Simulation summary

## Tc4Fe3Ga2 in P-1, #2
r²SCAN results
formation energy: -0.06 eV/atom

## Li3Ba2TaN4 in C2/c, #15
r2SCANh results
formation energy: -1.03 eV/atom

## tetragonal zirconia
HSE06 results
formation energy: -3.57 eV/atom
measured: ZrO2 (monoclinic, P21/c): formation enthalpy -259 kcal/mol, or -3.74 eV/atom (298 K)

## Ni2O(PO4) in I41/amd, #141
r2SCAN+U results
formation energy: -1.75 eV/atom